Q: What does hybrid DFT (HSE06) give for Pb₃InPd₂ [Fmm2, no. 42]?
A: The ΔH_f is -0.36 eV atom⁻¹.

Q: What does DFT (LDA) give for Ga₄NP₃ [P3m1, no. 156] (-1% uniaxial strain along [1-100])?
A: The elastic strain energy is 0.717 meV atom⁻¹ and the longitudinal stress in uniaxial tension (+) or compression (−) is -1.337 GPa.

Task: estimate the DFT (r2SCAN) result for CaFeNiSi2 [I-4m2].
Answer: ΔH_f -0.48 eV atom⁻¹

Task: estimate the BEEF-vdW result for Co₆LaAs₂ [P4/mmm, no. 123].
Answer: ΔH_f -0.31 eV atom⁻¹

Task: estimate the hybrid DFT (HSE06) result for hexagonal Gd2O3 [P-3m1] (+1% biaxial strain in the (10-10) plane) (remark: doubtful: the k-points may have missed a band edge, or a crossing of bands).
Answer: calculated VBM–CBM gap 5.52 eV
As measured, unstrained Gd2O3 (Ia-3) has a band gap of 5.3 eV (approximate).

Task: estimate the sX-LDA result for Pb₄Te₂SSe [Cm, no. 8].
Answer: conduction-band effective mass 0.42 m₀

Q: What does PET-OMat-S (machine-learned potential) give for Co₈Fe₂Nb [C2/m, no. 12]?
A: The V/N is 11.6 Å3/atom.

Task: estimate the r²SCAN+rVV10 result for C₂H₆Hg [P2₁/c, no. 14].
Answer: calculated minimum direct band gap 4.412 eV